Calculated properties

the gas-phase dissociative electron attachment e⁻ + SiH3(SiMe3) → SiH2(SiMe3) + H⁻ | B2GP-PLYP-D3(BJ)//ωB97X-D3(BJ) (remark: not checked against measurements) | thermochemical threshold energy at 0 K 3.15 eV
I atom elimination from GaFI2 upon gas-phase electron capture to leave the GaFI⁻ anion | ωB97M-V//ωB97X-D3(BJ) (remark: not checked against measurements) | thermochemical threshold energy at 0 K -0.40 eV